First-principles data

* Cu [Fm-3m], ordered alloy with Sc on 1 of 16 Cu sites, neutral Cu15Sc cell of symmetry Im-3m, in tension along [110], other stresses relaxed: GGA-PBEsol true tensile stress (at 1% tensile strain) 1.25 GPa, true tensile stress (at 2.5% tensile strain) 2.70 GPa, true tensile stress (at 5% tensile strain) 4.09 GPa, true tensile stress (at 6.2% tensile strain) 4.29 GPa, true tensile stress (at 7.5% tensile strain) 4.16 GPa
* ruthenium monosilicide [Pm-3m], [111] tensile test at a constant confining pressure of 4 GPa, other stresses relaxed, stress and strain measured from the hydrostatically compressed state: RPBE (remark: past the first instability in r2SCAN) true tensile stress (at 25% tensile strain) 20.4 GPa, true tensile stress (at 27.5% tensile strain) 20.5 GPa, true tensile stress (at 30% tensile strain) 20.5 GPa, true tensile stress (at 32.5% tensile strain) 20.4 GPa, true tensile stress (at 35% tensile strain) 20.3 GPa, true tensile stress (at 37.5% tensile strain) 20.3 GPa
* tungsten [Im-3m], periodically ordered alloy containing 1 Cd_W per 16 W lattice sites, neutral W15Cd supercell, space group Pm-3m, uniaxial tension along [100], transverse stresses relaxed: RPBE true tensile stress (at 15% tensile strain) 20.0 GPa, true tensile stress (at 16.4% tensile strain) 20.0 GPa, true tensile stress (at 17.5% tensile strain) 20.0 GPa, true tensile stress (at 18.1% tensile strain) 19.9 GPa, true tensile stress (at 18.8% tensile strain) 19.2 GPa, true tensile stress (at 20% tensile strain) 16.7 GPa
* boron arsenide [F-43m], under uniaxial strain perpendicular to (111), in-plane lattice parameters fixed: RPBE true tensile stress (at 1.2% tensile strain) 3.63 GPa, true tensile stress (at 3% tensile strain) 8.58 GPa, true tensile stress (at 6% tensile strain) 15.5 GPa, true tensile stress (at 9% tensile strain) 20.6 GPa, true tensile stress (at 12% tensile strain) 23.8 GPa, true tensile stress (at 14.2% tensile strain) 24.6 GPa
* IrAl3 [P6_3/mmc], Na3As structure, under uniaxial tensile stress along [2-1-10]: GGA-PBEsol (remark: past the first instability in r2SCAN) true tensile stress (at 20% tensile strain) 20.9 GPa, true tensile stress (at 22.5% tensile strain) 21.2 GPa, true tensile stress (at 25% tensile strain) 21.3 GPa, true tensile stress (at 27.5% tensile strain) 21.3 GPa, true tensile stress (at 30% tensile strain) 21.1 GPa, true tensile stress (at 32.5% tensile strain) 20.7 GPa
* pentatungsten trisilicide [I4/mcm], W5Si3 structure, under uniaxial tensile stress along [100]: RPBE true tensile stress (at 1% tensile strain) 3.37 GPa, true tensile stress (at 2.5% tensile strain) 7.88 GPa, true tensile stress (at 5% tensile strain) 13.8 GPa, true tensile stress (at 7.5% tensile strain) 17.7 GPa, true tensile stress (at 10% tensile strain) 19.8 GPa, true tensile stress (at 12.5% tensile strain) 20.7 GPa
* aluminum antimonide [F-43m], under uniaxial tension along [110], all other stress components relaxed: r2SCAN meta-GGA true tensile stress (at 30% tensile strain) 9.77 GPa
* calcia [Fm-3m], under uniaxial tension along [110], all other stress components relaxed: r2SCAN meta-GGA (remark: past the first instability in r2SCAN) true tensile stress (at 32.5% tensile strain) 25.1 GPa, true tensile stress (at 35% tensile strain) 24.8 GPa, true tensile stress (at 37.5% tensile strain) 24.3 GPa